crystal & case & method & remark & average bond length around Mo [angstrom] & smallest interatomic separation between Mo and its nearest neighbors (NN) [angstrom] & d_max(Mo–NN) [angstrom] & off-centre displacement of molybdenum [angstrom] & magnetic moment per impurity atom [Bohr magnetons] & mean undoped-host bond length at the substitution site [angstrom] \\
\hline
Zn2SnO4 (P4122) doped with Mo on 6.25% of the Sn sites (7.7×10²⁰ cm⁻³) & periodic array of neutral dopants, at the undoped r2SCAN lattice, site symmetry 2 & r2SCAN & not checked against measurements & 2.051 & 1.972 & 2.100 & 0.01 & 2 & 2.076 \\